Calculated properties

Formula; Space group; System; Method; Volume [Å³/atom]
Ge2Ga2Te5; P-3m1, no. 164; under biaxial strain of -1.2% in the (0001) plane; rev-vdW-DF2; 26.8
cesium strontium chloride CsSrCl3; Cmcm, no. 63; under biaxial strain of +0.75% in the (100) plane; GGA-PBEsol; 33.4
barium calcium lead oxide Ba7CaPb8O24; Pm-3m, no. 221; -; SevenNet-l3i5+D3(BJ) (machine-learned potential); 16.1
Lu-Y-Hg compound LuYHg6; R-3m, no. 166; -; GGA-PBEsol; 22.1